DFT results

When Pd8Ga2Al (space group Immm, No. 71) is calculated with r2SCAN, the absorption cross section per particle volume (C_abs/V) for a small sphere immersed in water, 400 to 700 nm is 17 μm²/μm³ and the absorption cross section per particle volume (C_abs/V) for a small sphere immersed in water, 700 to 1350 nm is 5.0 μm²/μm³.